Calculated properties

Cu$_2$HfSe$_3$ (P2$_1$/m), sheet, layer number N = 1; LDA; ionization energy: 5.02 eV
La$_2$Cu$_3$Al (P6$_3$/mmc); GGA-PBEsol; bulk modulus B: 78 GPa
CaB$_2$H$_8$ (P4$_2$/m), neutral Ca vacancy (V$_\text{Ca}$), simulation box of 44 atoms; HSE; theoretical maximum bandgap in the neighbourhood of the Fermi energy: 3.301 eV; theoretical electronic gap between occupied and empty levels: 1.844 eV; net spin magnetisation per cell: 2 μ_B; largest single-site spin moment (m$_{max}$): 0.192 μ_B
Si4CGe3 (Pmm2), neutral Ge vacancy (site 1 of 2), 32-atom cell; HISS; theoretical maximum bandgap in the neighbourhood of the Fermi energy: 0.554 eV; theoretical electronic gap between occupied and empty levels: 0.554 eV
ScAuZnIn (F-43m); r2SCAN+SOC; theoretical VBM–CBM gap: 0.00 eV
TiPd2Zn3 (P4mm), (110) surface, 4.5 Å film; HSE; work function: 4.36 eV
SrIn$_8$ (I4/mmm), neutral Sr on the In site (Sr$_\text{In}$) (next to 11 In and 1 Sr), simulation box of 27 atoms; HSE; DOS within ~0.4 eV of E$_F$: 0.379 states/eV per atom
TaNbW4Mo2 (P-4m2), neutral Ta vacancy, 32-atom cell, from the pure elements; HSE (remark: doubtful: it includes the strain energy of another functional's geometry); E$_{form}$: 5.19 eV
Co$_2$Ge (dicobalt germanide) (Pnma); MACE-MPA-0 (machine-learned potential); mean atomic volume: 11.6 Å³ per atom
hexagonal palladium monotelluride, Cl dopant on a Te site (Cl$_\text{Te}$), sublattice concentration 1/16; LDA; DOS within ~0.4 eV of E$_F$: 0.537 states/eV per atom
LaBiO$_4$, (001) film, about 10 Å thick, orientation given in the ordered crystal's axes, with selenium in place of the outermost oxygen; GGA-PBEsol; average nearest-neighbor distance: 2.177 Å; separation of the outermost nuclei along the surface normal: 11.18 Å; shortest interatomic distance between a substituted site and the remainder of the film: 2.574 Å
(110) RhNi$_4$Cu$_4$ surface (I4/mmm), slab thickness = 10.7 Å; r2SCAN+rVV10; net spin moment: 0.37 Bohr magnetons per atom
YRh$_4$Ga$_2$Al (R$\bar{3}$m); HSE; DOS within ~0.4 eV of E$_F$: 0.204 states/eV per atom
BaRu$_2$O$_6$ (Pbam); GGA-PBEsol; bulk modulus B: 145 GPa
(100) Zn$_2$CdO$_3$ surface (Cmc2$_1$), slab thickness = 10.1 Å; r²SCAN; theoretical VBM–CBM gap: 1.25 eV
Hf3Co2Cu (P4/mmm); GGA-PBEsol (remark: without LO-TO splitting); ω$_{max}$(Γ): 191 cm⁻¹
V$_2$RhC (P6$_3$/mmc), neutral Rh on the vanadium site (Rh$_\text{V}$), supercell size: 32 atoms, reference: pure elements; PET-OMAD-S (machine-learned potential); E$_{form}$: 1.93 eV
Cr (Pm-3n), (111) surface, 5.5 Å film; GGA-PBEsol; DOS within ~0.2 eV of E$_F$: 1.242 states/eV per atom
(110) V$_3$GaC surface (Cmcm), slab thickness = 5.7 Å; HSE; work function: 3.51 eV
InGa$_2$Al$_2$B$_3$P$_8$ (P2); MGGAC; hole conductivity effective mass (directional harmonic mean): 0.321 m_0
Y$_2$ZrZn$_3$ (P$\bar{3}$m1); PET-OMAD-S (machine-learned potential); bulk modulus B: 73 GPa
HfTaNbWSi$_2$ (Cm); PET-OMAD-S (machine-learned potential); bulk modulus B: 180 GPa
(010) Ag$_2$AsSe$_3$ surface (Imm2), slab thickness = 18.0 Å; r2SCAN+D4; E$_{surf}$: 0.35 J/m2
Sr$_3$Sn$_5$ (Cmcm), In dopant on a Sn site (In$_\text{Sn}$) (11-fold site), sublattice concentration 1/20; HSE; DOS within ~0.4 eV of E$_F$: 0.357 states/eV per atom